According to r2SCAN + Boltzmann transport with a constant mean free path, Ir5Sn7 [I4mm] (r2SCAN structure) (remark: this method missed its lab check) has an apparent carrier density from the size of the mean Hall coefficient at 295 K of 0.578 ×10²² cm⁻³ and a Hall mobility at 295 K per nm of mean free path of 3.75 cm²/(V s).

At the DD-RSH-CAM level, As_In in zinc-blende InSb [F-43m, cubic] (remark: an unsure finite-size correction; a lower state may be missing; spin-orbit coupling matters here, and is left out; this method missed its lab check) shows a transition level above valence band (+1/0) of 0.34 eV and a transition level below conduction band (+1/0) of 0.10 eV.

According to HSE06 hybrid DFT, Co_Ga in GaInZnO4 [R3m, rhombohedral] has a distance from the Co atom to its nearest neighbour, O (charge +1) of 1.81 Å, a displacement of the Co atom from the lattice site (charge +1) of 0.04 Å, a distance from the Co atom to its nearest neighbour, O (charge 0) of 1.86 Å, a displacement of the Co atom from the lattice site (charge 0) of 0.04 Å, a distance from the Co atom to its nearest neighbour, O (charge -1) of 2.01 Å and a displacement of the Co atom from the lattice site (charge -1) of 0.10 Å.

At the RPBE//rev-vdW-DF2 level, SiBr2N(CH3)2 adsorbed on Si-terminated tetragonal MoSi2(112) (remark: the same calculation in rev-vdW-DF2 missed its lab check) shows a formation energy (against CH4(g), NH3(g), SiH4(g), HBr(g) and H2(g)) of 0.21 eV.

According to B3LYP-D4/C-PCM with 12 explicit outer waters, [TeOF6]²⁻ in aqueous solution (pentagonal bipyramidal, singlet) has a mean bond length from Te to F of 1.998 Å, a mean bond length from Te to oxo of 1.843 Å, a number of hydrogen bonds donated to the outer waters of 0.00 and a number of hydrogen bonds accepted from the outer waters of 7.

At the PBEsol on r2SCAN+rVV10 geometries level, an isolated HfO2(101) slab of 5 cation layers cleaved from the bulk polar orthorhombic Pmn21 phase (indexed on a 3.4 × 5.1 × 3.8 Å cell, bare, faces named by its polarization as cut) (remark: not checked against measurements) shows an energy of the crystal that it was cut from relative to the bulk monoclinic (P21/c) phase of 115.1 meV per cation.

According to r2SCAN meta-GGA, an O vacancy with added SH near the interface of amorphous SiO2 on amorphous InGaZnO4 (model 2) (0.5 Å into the amorphous InGaZnO4 from interface 1) (remark: one site in one model; includes a wider rearrangement of the stack; a lower structure may be missing; the passivant doesn't stay bonded at the defect; not checked against measurements) has a passivation reaction energy (negative if exothermic) exchanging atoms with orthorhombic S8 and H2 molecules (Fermi level at mid-gap of amorphous InGaZnO4) of -1.80 eV and a passivation reaction energy (negative if exothermic) from H2S, releasing 1/2 H2 (Fermi level at mid-gap of amorphous InGaZnO4) of -1.52 eV.

At the DFT (PBEsol) level, PtCaSb [Pnma, orthorhombic] (r2SCAN structure, axes b < a < c) shows a ballistic conductance per area (across the (111) plane) of 0.435 ×10¹⁵ S/m².

At the PBEsol ΔSCF on r2SCAN geometries level, S_Si-Te_Si in diamond cubic Si (charge +2, atom: S with 3 Si at 2.28 to 2.29 Å, part of the defect) (remark: such values missed their lab check, which had only other elements; one k-point can split like atoms by about 0.3 eV; less sure, as charge may have moved towards the hole) shows a core-level S 2p binding-energy shift (relative to S on Si's site at charge 0) of 0.39 eV.

At the B3LYP-D4/C-PCM with no outer waters level, aqueous-phase [Co(OH)(H2O)5]2+ (octahedral, singlet) shows a bond length from Co to hydroxide of 1.832 Å, a shortest bond length from Co to water of 1.922 Å and a longest bond length from Co to water of 1.983 Å.

According to RPBE//r2SCAN+rVV10, the reaction Si(nPr)(OMe)3 → SiC5H13O2* + CH2O* + H* (in which further bonds part too; Si(nPr)(OMe)3 = trimethoxy(propyl)silane) on clean Mo(110) (1.12 nm² cell) (remark: r2SCAN+rVV10 missed its lab check on barriers; the adsorbed molecule has a nearly broken bond) has an activation barrier (from the adsorbed state) of 0.64 eV.

According to ωB97X-D3(BJ), gaseous BHI2⁻ (doublet, anion of: diiodoborane) has a B-H distance of 1.197 Å, a B-I distance (center to ligand) of 2.222 Å, a H-B-I angle of 112 degrees and a I-B-I angle of 113 degrees.

According to transition-state theory on r2SCAN+rVV10, the reaction Si2H6(g) → SiH3* + SiH3* (dissociative adsorption) at the two atoms of one dimer (bare Si and bare Si) on hydrogen-covered Si(001)-(2×1) surface, apart from the reaction site, with one germanium atom in the nearest equivalent top-layer site that has no bond to the reaction site (2.36 nm² cell) (remark: this method missed its lab check on barriers) has a log10 of the rate of crossing the barrier in s⁻¹ (from the gas at 1 Torr, per free site, 400 °C) of 1.1, a log10 of the rate of crossing the barrier in s⁻¹ (from the gas at 1 Torr, per free site, 600 °C) of 1.3, a log10 of the rate of crossing the barrier in s⁻¹ (from the gas at 1 Torr, per free site, 800 °C) of 1.4, a log10 of the rate of crossing the barrier in s⁻¹ (from the gas at 1 Torr, per free site, 1000 °C) of 1.6, a log10 of the rate constant of crossing the barrier in s⁻¹ (from the adsorbed state, 400 °C) of 8.8 and a log10 of the rate constant of crossing the barrier in s⁻¹ (from the adsorbed state, 600 °C) of 9.5.

At the HSE06 on r2SCAN+rVV10 geometries level, polar orthorhombic (Pca21) Hf0.5Zr0.5O2 with Cd on 6.25% of the cation sites and compensating vacancies on 3.12% of the O sites (stress-free, one quasi-random Hf15Zr15Cd2O62 cell, lowest unconstrained path found for polarization reversal in 32 formula units) (remark: not checked against measurements) shows a switching barrier of 37.6 meV per formula unit.

At the BEEF-vdW on rev-vdW-DF2 geometries level, an ordered monolayer of the phosphonic acid C6H7O3P (R-PO(OH)2 → RPO3* + H2, R = phenyl) on bare Ru(0001) (3.17 molecules per nm², 1 per cell) (remark: not checked against measurements) shows a reaction energy per molecule (from the uncoated surface and the gas, negative if favourable) of -1.64 eV and a work function of the uncoated surface of 5.23 eV.

At the RPBE//r2SCAN+rVV10 level, the reaction Ca* + 2 F* + 2 Al(CH3)3(g) → Ca vacancy + Ca(CH3)2(g) + 2 AlF(CH3)2(g) at a top Ca atom (originally bonded to 7 F) on CaF2 (111) surface (1.52 nm² cell) (remark: r2SCAN+rVV10 missed its lab check on which materials etch) shows an overall reaction energy per atom removed of 6.01 eV.